Calculated properties

formula, symmetry, system, method, remark, result
In3GaSe3S, -, sheet, HSE06@PBE, doubtful, E_vac − E_CBM 4.15 eV
ordered Sc0.5Al0.5N, #160, -0.75% biaxial strain in the (10-10) plane, mBJ, "doubtful: the k-points may have missed a band edge, or a crossing of bands", computed Eg 4.24 eV
ordered LiTa0.5Nb0.5O3, #148, -, RPBE, -, reciprocal of the direction-averaged inverse hole effective mass 1.787 m_e
In2ScBN4, #156, -, DFT-PBEsol, -, "ρ 5.489 g/cm^3; avg. NN distance rNN 1.920 Å; lattice parameter a 3.335 Å; cell length c 10.72 Å; ⟨dNN⟩ (B site, 4-fold coordination) 1.860 Å"
GaInScBN4, #10, -, DFT-PBE, -, electron band mass 0.34 m_e
AlCo, #166, spins alternating (10-11) planes, DFT (LDA), doubtful: it includes the strain energy of another functional's geometry, energy relative to the ferromagnetically initialized state -11.44 meV per Co atom
VTiHf2O8, #3, +2.4% uniaxial strain along [010], DFT-PBEsol, -, total magnetic moment per atom 0.08 μB per atom
VFeO3, #161, +3% biaxial strain in the (0001) plane, SevenNet-l3i5 (machine-learned potential), -, strain energy Es 13.16 meV/atom; average in-plane stress (tensile positive) 6.899 GPa